| formula | space group | theory | shear modulus [GPa] | E [GPa] | experiment |
|---|---|---|---|---|---|
| Ni2V4O9 | Cc | r2SCAN+U | 89 | 234 | - |
| sapphire (aluminium oxide) | - | r2SCAN+rVV10 | 167 | 412 | shear modulus 145 GPa (ceramic, 99% alumina, sintered, not fully dense, sonic method), Young's modulus 370 GPa (ceramic, sintered) |
| tetragonal B₂CoMn₂ | P4/mbm | DFT (r2SCAN) | 160 | 386 | - |
| Nb3Co2Si | Fd-3m | DFT (r2SCAN) | 61 | 166 | - |
| monoclinic Mg₂O₉V₄ | C2/c | r2SCAN+U | 87.2 | 226 | - |
| monoclinic AlGeMn₆ | C2/m | DFT (r2SCAN) | 58 | 139 | - |
| Rb2K(CO3)F | C2 | DFT (r2SCAN) | 13 | 34 | - |
| tetragonal P₃Pt₄Th₂ | I-4m2 | DFT (r2SCAN) | 37 | 104 | - |
| CaF2-type Ga₂Pt | - | DFT (r2SCAN) | 24 | 69 | - |
| monoclinic F₄MnRb | P2₁/c | r2SCAN+U | 22 | 56 | - |
| rhombohedral MoO₆V₃ | R3 | DFT (r2SCAN) | 88 | 232 | - |
| tetragonal Al₂MgN₄Si | I-42m | DFT (r2SCAN) | 120.5 | 301 | - |
| tetragonal HfMoN | P4/nmm | DFT (r2SCAN) | 157 | 395 | - |
| tetragonal Cu₃Se₂ | P-42₁m | DFT (r2SCAN) | 25 | 67 | - |
| hexagonal GeMgPt₂ | P6₃/mmc | r2SCAN+rVV10 | 51 | 137 | - |
| monoclinic CdCu₂S₃SeSi | Cm | DFT (r2SCAN) | 30 | 79 | - |
| orthorhombic AlOTi₃ | Cmcm | DFT (r2SCAN) | 88 | 223 | - |
| tetragonal Hf₂Zn | I4/mmm | DFT (r2SCAN) | 65 | 166 | - |
| monoclinic H₈K₂Mg₃ | C2/m | DFT (r2SCAN) | 14 | 37 | - |
| cryolite-type trisodium hexafluorochromate | - | r2SCAN+U | 28 | 72 | - |
| Ba4Sc3O10 | I4/mmm | DFT (r2SCAN) | 47.2 | 124 | - |
| Na6Zn(SO4)4·2H2O | P-1 | r2SCAN+rVV10 | 25 | 64 | - |
| Cs2VF6 | Cmcm | r2SCAN+U | 13 | 32 | - |
| Ni2In-type rubidium sulphide | P6₃/mmc | DFT (r2SCAN) | 8 | 22 | - |
| tetragonal lithium metaaluminate (LiAlO₂) | P4₁2₁2 | DFT (r2SCAN) | 55 | 139 | - |
| monoclinic AgNa₅O₄ | C2/m | DFT (r2SCAN) | 24 | 63 | - |
| triclinic RbS₃Sn | P-1 | r2SCAN+rVV10 | 10 | 27 | - |
| orthorhombic AlNi₃Sc₃ | Cmcm | DFT (r2SCAN) | 40 | 107 | - |
| tetragonal AsFSrZn | P4/nmm | r2SCAN+rVV10 | 37 | 92 | - |
| trigonal Mn₇Ti₅ | P-3m1 | DFT (r2SCAN) | 68 | 150 | - |
| CuCd2AlTe4 | I-42m | r2SCAN+rVV10 | 18 | 49 | - |
| ZnBeGe2N4 | I-4 | DFT (r2SCAN) | 124.3 | 308 | - |